First-principles data

cobalt(II) selenide (CoSe), sheet, two layers, turned 180°, Se over Se
functional: optB86b-vdW
density of states within about 0.2 eV of the Fermi energy: 0.981 states/eV per atom

InSb2Se, sheet, two layers, parallel, Sb over In
functional: r²SCAN+D3(BJ)
density of states within about 0.2 eV of the Fermi energy: 0.387 states/eV per atom
bilayer binding energy: 0.477 J/m^2

Mn2Ga2Se5, sheet, two layers, parallel, Se over Se
functional: r²SCAN+rVV10
density of states within about 0.2 eV of the Fermi energy: 0.056 states/eV per atom
largest on-site spin moment: 4.524 μ_B
bilayer binding energy: 0.154 J/m^2

Co2AsTe2, sheet, two layers, turned 180°, Te over Te
functional: LDA
density of states within about 0.2 eV of the Fermi energy: 0.612 states/eV per atom
bilayer binding energy: 0.139 J/m^2

Ni3GeTe2, sheet, two layers, parallel, Te over Te
functional: r²SCAN+D3(BJ)
density of states within about 0.2 eV of the Fermi energy: 0.527 states/eV per atom
bilayer binding energy: 0.381 J/m^2

Ni2AsSe2, sheet, two layers, turned 180°, Se over As
functional: r²SCAN+D3(BJ)
density of states within about 0.2 eV of the Fermi energy: 0.469 states/eV per atom
bilayer binding energy: 0.552 J/m^2

PbSnSe2, sheet, two layers, turned 180°, Pb over Se
functional: HSE06
density of states within about 0.2 eV of the Fermi energy: 0.227 states/eV per atom

HfBiTe, sheet, two layers, parallel, Te over Hf
functional: LDA
density of states within about 0.2 eV of the Fermi energy: 0.445 states/eV per atom
bilayer binding energy: 0.298 J/m^2

ErHCl, sheet, two layers, parallel, Cl over Cl
functional: rVV10
density of states within about 0.2 eV of the Fermi energy: 2.433 states/eV per atom
spin polarization near EF: -93.79 %
largest on-site spin moment: 2.540 μ_B
bilayer binding energy: 0.177 J/m^2

tantalum disulfide (TaS2), sheet, two layers, parallel, S over a hollow
functional: r²SCAN+D3(BJ)
density of states within about 0.2 eV of the Fermi energy: 0.753 states/eV per atom
bilayer binding energy: 0.418 J/m^2

Ni3GaTe2, sheet, two layers, turned 180°, Te over Ni
functional: rMS-RPBEl
density of states within about 0.2 eV of the Fermi energy: 0.578 states/eV per atom

tantalum diselenide (TaSe2), sheet, two layers, parallel, Se over Se
functional: r²SCAN+rVV10
density of states within about 0.2 eV of the Fermi energy: 0.548 states/eV per atom

Ta2CSeTe, sheet
functional: HSE06+D3(BJ)
density of states within about 0.2 eV of the Fermi energy: 0.173 states/eV per atom

TaNbCSe2, sheet, two layers, parallel, Se over Se
functional: r²SCAN+D3(BJ)
remark: doubtful
density of states within about 0.2 eV of the Fermi energy: 0.227 states/eV per atom

InSb2Te4, sheet, two layers, parallel, Te over Te
functional: LDA
remark: doubtful
density of states within about 0.2 eV of the Fermi energy: 0.528 states/eV per atom

Ni2SnTe2, sheet, two layers, parallel, Te over Te
functional: HSE06+D3(BJ)
density of states within about 0.2 eV of the Fermi energy: 0.415 states/eV per atom

SnGeTe2, sheet, two layers, turned 180°, Sn over Ge
functional: HSE06
density of states within about 0.2 eV of the Fermi energy: 0.160 states/eV per atom

NbSeTe, sheet
functional: LDA
density of states within about 0.2 eV of the Fermi energy: 1.040 states/eV per atom

nickel(II) telluride (NiTe), sheet, two layers, parallel, Te over Ni
functional: r²SCAN+D3(BJ)
density of states within about 0.2 eV of the Fermi energy: 0.741 states/eV per atom
bilayer binding energy: 0.630 J/m^2

SnZnS2, sheet, two layers, turned 180°, S over a hollow
functional: PBEsol
density of states within about 0.2 eV of the Fermi energy: 0.284 states/eV per atom